We ran r2SCAN on Ca3 Pb1 Se4 (space group Pm-3m, #221) (remark: doubtful: it includes the strain energy of another functional's geometry) and found that its formation energy referenced to the Fm-3m phases of CaSe and PbSe is 8.507 meV per atom.